DFT results

Q: What does Boltzmann equation in r2SCAN give for GdLaO₂ (R3̄m)?
A: The share of the lattice thermal conductivity that is tunnelling between modes at 300 K by the Boltzmann equation in r2SCAN is 0.23 % and the mean width of the phonons, as a share of their frequency, at 300 K by the Boltzmann equation in r2SCAN is 0.57 %.

Q: What does Boltzmann equation in r2SCAN give for BaTiSi3O9 (P-6c2)?
A: The share of the lattice thermal conductivity that is tunnelling between modes at 300 K by the Boltzmann equation in r2SCAN is 17.00 %, the ratio of the best direction's lattice thermal conductivity to the worst's at 300 K by the Boltzmann equation in r2SCAN is 1.77, the lattice thermal conductivity in its worst direction at 300 K by the Boltzmann equation in r2SCAN is 2.50 W/(m K), the mean width of the phonons, as a share of their frequency, in r2SCAN at 300 K is 2.0 % and the mean lattice thermal conductivity at 300 K by the Boltzmann equation in r2SCAN is 3.14 W/(m K).

Task: estimate the Boltzmann equation in r2SCAN result for GaY₂S (Cmcm).
Answer: share of the lattice thermal conductivity that is tunnelling between modes at 300 K by the Boltzmann equation in r2SCAN 1.20 % and mean width of the phonons, as a share of their frequency, at 300 K by the Boltzmann equation in r2SCAN 1.32 %

Task: estimate the Boltzmann equation in r2SCAN result for Mg4Sb2O9 (P-3c1).
Answer: share of the lattice thermal conductivity that is tunnelling between modes at 300 K by the Boltzmann equation in r2SCAN 4.34 %, ratio of the best direction's lattice thermal conductivity to the worst's at 300 K by the Boltzmann equation in r2SCAN 1.05, lattice thermal conductivity in its worst direction at 300 K by the Boltzmann equation in r2SCAN 10.78 W/(m K), mean width of the phonons, as a share of their frequency, at 300 K by the Boltzmann equation in r2SCAN 1.14 %, mean lattice thermal conductivity at 300 K by the Boltzmann equation in r2SCAN 10.95 W/(m K) and mean lattice thermal conductivity in r2SCAN at 300 K in grains of 20 nm 3.34 W/(m K)

Task: estimate the Boltzmann equation in r2SCAN result for GaInCu₂Te₄ (I4̄).
Answer: share of the lattice thermal conductivity that is tunnelling between modes at 300 K by the Boltzmann equation in r2SCAN 1.00 %, ratio of the best direction's lattice thermal conductivity to the worst's at 300 K by the Boltzmann equation in r2SCAN 1.03, lattice thermal conductivity in its worst direction at 300 K by the Boltzmann equation in r2SCAN 7.64 W/(m K), mean width of the phonons, as a share of their frequency, in r2SCAN at 300 K 1.2 % and mean lattice thermal conductivity in r2SCAN at 300 K 7.82 W/(m K)

Task: estimate the Boltzmann equation in r2SCAN result for defect chalcopyrite Hg2SnSe4 (I-4).
Answer: share of the lattice thermal conductivity that is tunnelling between modes at 300 K by the Boltzmann equation in r2SCAN 7.28 %, ratio of the lattice thermal conductivity in r2SCAN at 300 K in the best direction to that in the worst 1.27, lattice thermal conductivity in r2SCAN at 300 K in the worst direction 0.81 W/(m K), mean width of the phonons, as a share of their frequency, in r2SCAN at 300 K 4.5 % and mean lattice thermal conductivity at 300 K by the Boltzmann equation in r2SCAN 0.95 W/(m K)

Task: estimate the Boltzmann equation in r2SCAN result for ZnCN₂ (I4̄2d).
Answer: share of the lattice thermal conductivity that is tunnelling between modes at 300 K by the Boltzmann equation in r2SCAN 7.37 %, ratio of the best direction's lattice thermal conductivity to the worst's at 300 K by the Boltzmann equation in r2SCAN 1.20, lattice thermal conductivity in r2SCAN at 300 K in the worst direction 5.95 W/(m K), mean width of the phonons, as a share of their frequency, at 300 K by the Boltzmann equation in r2SCAN 2.37 % and mean lattice thermal conductivity at 300 K by the Boltzmann equation in r2SCAN 6.34 W/(m K)

Task: estimate the Boltzmann equation in r2SCAN result for ZnBaPF (P4/nmm).
Answer: share of the lattice thermal conductivity that is tunnelling between modes at 300 K by the Boltzmann equation in r2SCAN 3.00 %, ratio of the best direction's lattice thermal conductivity to the worst's at 300 K by the Boltzmann equation in r2SCAN 1.41, lattice thermal conductivity in its worst direction at 300 K by the Boltzmann equation in r2SCAN 3.77 W/(m K), mean width of the phonons, as a share of their frequency, at 300 K by the Boltzmann equation in r2SCAN 2.50 %, mean lattice thermal conductivity at 300 K by the Boltzmann equation in r2SCAN 4.81 W/(m K) and mean lattice thermal conductivity in r2SCAN at 300 K in grains of 20 nm 2.09 W/(m K)

Q: What does Boltzmann equation in r2SCAN+rVV10 give for AlLiK₂As₂ (Ibam)?
A: The share of the lattice thermal conductivity that is tunnelling between modes at 300 K by the Boltzmann equation in r2SCAN is 4.00 %, the ratio of the best direction's lattice thermal conductivity to the worst's at 300 K by the Boltzmann equation in r2SCAN is 2.87, the lattice thermal conductivity in its worst direction at 300 K by the Boltzmann equation in r2SCAN is 1.79 W/(m K), the mean width of the phonons, as a share of their frequency, at 300 K by the Boltzmann equation in r2SCAN is 1.30 % and the mean lattice thermal conductivity in r2SCAN with dispersion forces at 300 K is 3.62 W/(m K).

Q: What does Boltzmann equation in r2SCAN give for LaRbS₄ (P4/nbm)?
A: The share of the lattice thermal conductivity that is tunnelling between modes at 300 K by the Boltzmann equation in r2SCAN is 6.04 %, the ratio of the best direction's lattice thermal conductivity to the worst's at 300 K by the Boltzmann equation in r2SCAN is 2.11, the lattice thermal conductivity in its worst direction at 300 K by the Boltzmann equation in r2SCAN is 1.21 W/(m K), the mean width of the phonons, as a share of their frequency, at 300 K by the Boltzmann equation in r2SCAN is 2.30 % and the mean lattice thermal conductivity at 300 K by the Boltzmann equation in r2SCAN is 2.10 W/(m K).

Q: What does Boltzmann equation in r2SCAN give for InAlO3 (P63/mmc)?
A: The share of the lattice thermal conductivity that is tunnelling between modes at 300 K by the Boltzmann equation in r2SCAN is 0.96 %, the ratio of the best direction's lattice thermal conductivity to the worst's at 300 K by the Boltzmann equation in r2SCAN is 1.15, the lattice thermal conductivity in r2SCAN at 300 K in the worst direction is 26.2 W/(m K), the mean width of the phonons, as a share of their frequency, at 300 K by the Boltzmann equation in r2SCAN is 1.04 % and the mean lattice thermal conductivity at 300 K by the Boltzmann equation in r2SCAN is 28.83 W/(m K).

Task: estimate the Boltzmann equation in r2SCAN+rVV10 result for InAsTe₃ (P2₁/m).
Answer: share of the lattice thermal conductivity that is tunnelling between modes at 300 K by the Boltzmann equation in r2SCAN 17.62 % and mean width of the phonons, as a share of their frequency, at 300 K by the Boltzmann equation in r2SCAN 4.99 %

Task: estimate the Boltzmann equation in r2SCAN result for AgLaOTe (P4/nmm).
Answer: share of the lattice thermal conductivity that is tunnelling between modes at 300 K by the Boltzmann equation in r2SCAN 9.84 %, ratio of the best direction's lattice thermal conductivity to the worst's at 300 K by the Boltzmann equation in r2SCAN 2.52, lattice thermal conductivity in its worst direction at 300 K by the Boltzmann equation in r2SCAN 0.69 W/(m K), mean width of the phonons, as a share of their frequency, at 300 K by the Boltzmann equation in r2SCAN 7.16 % and mean lattice thermal conductivity at 300 K by the Boltzmann equation in r2SCAN 1.38 W/(m K)

Task: estimate the Boltzmann equation in r2SCAN result for GaZnAgS₃ (Cm).
Answer: share of the lattice thermal conductivity that is tunnelling between modes at 300 K by the Boltzmann equation in r2SCAN 2.78 %, ratio of the best direction's lattice thermal conductivity to the worst's at 300 K by the Boltzmann equation in r2SCAN 1.43, lattice thermal conductivity in its worst direction at 300 K by the Boltzmann equation in r2SCAN 2.60 W/(m K), mean width of the phonons, as a share of their frequency, at 300 K by the Boltzmann equation in r2SCAN 2.76 % and mean lattice thermal conductivity at 300 K by the Boltzmann equation in r2SCAN 3.15 W/(m K)

Q: What does Boltzmann equation in r2SCAN give for HfZnN₂ (P3m1)?
A: The share of the lattice thermal conductivity that is tunnelling between modes at 300 K by the Boltzmann equation in r2SCAN is 2.48 %, the ratio of the best direction's lattice thermal conductivity to the worst's at 300 K by the Boltzmann equation in r2SCAN is 1.35, the lattice thermal conductivity in its worst direction at 300 K by the Boltzmann equation in r2SCAN is 6.99 W/(m K), the mean width of the phonons, as a share of their frequency, in r2SCAN at 300 K is 3.3 % and the mean lattice thermal conductivity at 300 K by the Boltzmann equation in r2SCAN is 8.64 W/(m K).

Task: estimate the Boltzmann equation in r2SCAN result for BeMgSi₂P₄ (I4̄).
Answer: share of the lattice thermal conductivity that is tunnelling between modes at 300 K by the Boltzmann equation in r2SCAN 0.25 %, ratio of the best direction's lattice thermal conductivity to the worst's at 300 K by the Boltzmann equation in r2SCAN 1.03, lattice thermal conductivity in its worst direction at 300 K by the Boltzmann equation in r2SCAN 35.90 W/(m K), mean width of the phonons, as a share of their frequency, at 300 K by the Boltzmann equation in r2SCAN 0.41 % and mean lattice thermal conductivity in r2SCAN at 300 K 36.26 W/(m K)

Q: What does Boltzmann equation in r2SCAN give for ScCuS₂ (P3m1)?
A: The share of the lattice thermal conductivity that is tunnelling between modes at 300 K by the Boltzmann equation in r2SCAN is 3.57 %, the ratio of the best direction's lattice thermal conductivity to the worst's at 300 K by the Boltzmann equation in r2SCAN is 1.34, the lattice thermal conductivity in its worst direction at 300 K by the Boltzmann equation in r2SCAN is 3.60 W/(m K), the mean width of the phonons, as a share of their frequency, at 300 K by the Boltzmann equation in r2SCAN is 3.28 % and the mean lattice thermal conductivity in r2SCAN at 300 K is 4.42 W/(m K).

Q: What does Boltzmann equation in r2SCAN give for BiRhSe (P213)?
A: The share of the lattice thermal conductivity that is tunnelling between modes at 300 K by the Boltzmann equation in r2SCAN is 0.69 %, the ratio of the best direction's lattice thermal conductivity to the worst's at 300 K by the Boltzmann equation in r2SCAN is 1.00, the lattice thermal conductivity in its worst direction at 300 K by the Boltzmann equation in r2SCAN is 10.44 W/(m K), the mean width of the phonons, as a share of their frequency, at 300 K by the Boltzmann equation in r2SCAN is 0.35 % and the mean lattice thermal conductivity at 300 K by the Boltzmann equation in r2SCAN is 10.44 W/(m K).

Task: estimate the Boltzmann equation in r2SCAN+rVV10 result for K2MnSe2 (Ibam).
Answer: share of the lattice thermal conductivity that is tunnelling between modes at 300 K by the Boltzmann equation in r2SCAN 9.26 % and mean width of the phonons, as a share of their frequency, at 300 K by the Boltzmann equation in r2SCAN 2.94 %

Q: What does Boltzmann equation in r2SCAN give for ErKTe₂ (R3̄m)?
A: The share of the lattice thermal conductivity that is tunnelling between modes at 300 K by the Boltzmann equation in r2SCAN is 3.31 %, the ratio of the best direction's lattice thermal conductivity to the worst's at 300 K by the Boltzmann equation in r2SCAN is 2.04, the lattice thermal conductivity in its worst direction at 300 K by the Boltzmann equation in r2SCAN is 1.61 W/(m K), the mean width of the phonons, as a share of their frequency, at 300 K by the Boltzmann equation in r2SCAN is 1.49 % and the mean lattice thermal conductivity in r2SCAN at 300 K is 2.73 W/(m K).

Q: What does Boltzmann equation in r2SCAN give for Ca₃BN₃ (P4/mmm)?
A: The share of the lattice thermal conductivity that is tunnelling between modes at 300 K by the Boltzmann equation in r2SCAN is 2.07 %, the ratio of the best direction's lattice thermal conductivity to the worst's at 300 K by the Boltzmann equation in r2SCAN is 2.65, the lattice thermal conductivity in r2SCAN at 300 K in the worst direction is 4.99 W/(m K), the mean width of the phonons, as a share of their frequency, at 300 K by the Boltzmann equation in r2SCAN is 1.55 % and the mean lattice thermal conductivity at 300 K by the Boltzmann equation in r2SCAN is 10.46 W/(m K).

Q: What does Boltzmann equation in r2SCAN+rVV10 give for CaAs (P-62m)?
A: The share of the lattice thermal conductivity that is tunnelling between modes at 300 K by the Boltzmann equation in r2SCAN is 5.40 %, the ratio of the best direction's lattice thermal conductivity to the worst's at 300 K by the Boltzmann equation in r2SCAN is 1.05, the lattice thermal conductivity in its worst direction at 300 K by the Boltzmann equation in r2SCAN is 5.42 W/(m K), the mean width of the phonons, as a share of their frequency, at 300 K by the Boltzmann equation in r2SCAN is 1.31 % and the mean lattice thermal conductivity in r2SCAN with dispersion forces at 300 K is 5.6 W/(m K).

Task: estimate the Boltzmann equation in r2SCAN result for pretulite (ScPO₄).
Answer: share of the lattice thermal conductivity that is tunnelling between modes at 300 K by the Boltzmann equation in r2SCAN 3.77 %, ratio of the best direction's lattice thermal conductivity to the worst's at 300 K by the Boltzmann equation in r2SCAN 1.55, lattice thermal conductivity in its worst direction at 300 K by the Boltzmann equation in r2SCAN 14.41 W/(m K), mean width of the phonons, as a share of their frequency, at 300 K by the Boltzmann equation in r2SCAN 1.09 % and mean lattice thermal conductivity in r2SCAN at 300 K 17.0 W/(m K)

Q: What does Boltzmann equation in r2SCAN give for ZnBa₃O₄ (R3̄c)?
A: The share of the lattice thermal conductivity that is tunnelling between modes at 300 K by the Boltzmann equation in r2SCAN is 22.30 %, the ratio of the best direction's lattice thermal conductivity to the worst's at 300 K by the Boltzmann equation in r2SCAN is 1.01, the lattice thermal conductivity in r2SCAN at 300 K in the worst direction is 1.89 W/(m K), the mean width of the phonons, as a share of their frequency, at 300 K by the Boltzmann equation in r2SCAN is 4.83 % and the mean lattice thermal conductivity at 300 K by the Boltzmann equation in r2SCAN is 1.90 W/(m K).